trigonal Nb2CuCS2 (space group P3m1) | TM | formation enthalpy: -0.81 eV per atom